A neutral Sn vacancy in a sheet of MgSnAt4 (36-atom supercell, elemental reference states) was studied in PET-MAD-S 1.6 (machine-learned potential), where its formation enthalpy equals 1.6 eV.

Within r²SCAN, a neutral S self-interstitial in AuNbS3 in Cmcm, No. 63 (30-atom supercell, elemental reference states) is found to have a formation enthalpy of 2.3 eV.

A neutral Pt vacancy in Pt2Te3 in R-3c (30-atom cell, Te-rich) was studied in HSE (remark: doubtful: it includes the strain energy of another functional's geometry), where its formation enthalpy equals -0.1 eV.

Within HSE, a neutral As vacancy (site 1 of 3) in Sr2MgCu3As4 in P-4m2, No. 115 (40-atom supercell, elemental reference states) (remark: doubtful: it includes the strain energy of another functional's geometry) is found to have a formation enthalpy of 0.7 eV.

A neutral Sn vacancy in PtCuZn3Sn2 in P63/mmc (42-atom cell, from the pure elements) was studied in SevenNet-0 (machine-learned potential), where its formation enthalpy equals 0.8 eV.

A neutral Zn vacancy (site 4 of 5) in HgZn5Se3Te3 in Cm (36-atom cell, from the pure elements) was studied in vdW-DF-cx (remark: doubtful: it includes the strain energy of another functional's geometry), where its formation enthalpy equals 2.3 eV.

A neutral Te vacancy (site 1 of 8) in MgCd5Hg2Te8 in Pm (32-atom cell, from the pure elements) was studied in r2SCAN+SOC (remark: doubtful: it includes the strain energy of another functional's geometry), where its formation enthalpy equals 0.5 eV.

Within PET-MAD-S 1.6 (machine-learned potential), a neutral B interstitial in Au3In4 in C2/m, No. 12 (supercell of 28 atoms, under gold-rich conditions) (remark: doubtful) is found to have a formation enthalpy of 2.6 eV.

Within GGA-PBEsol, a neutral H vacancy (site 2 of 3) in RbCaH6N3 in C2/c, No. 15 (44-atom supercell, elemental reference states) is found to have a formation enthalpy of 2.5 eV.

Within PET-OMAD-S (machine-learned potential), a neutral Zn vacancy (site 2 of 2) in MgBeZn2Te4 in P3m1, No. 156 (32-atom supercell, elemental reference states) is found to have a formation enthalpy of 2.0 eV.

Within GGA-PBEsol, a neutral Si vacancy (next to 1 C) in SnSi3C in C2/m, No. 12 (30-atom supercell, elemental reference states) is found to have a formation enthalpy of -1.2 eV.

A neutral Si self-interstitial in Hf2CoNi2Si4 in P3m1, No. 156 (36-atom supercell, elemental reference states) was studied in SevenNet-0 (machine-learned potential) (remark: doubtful: it relaxed to a cell whose proportions differ from the given one's by over 8%), where its formation enthalpy equals -1.2 eV.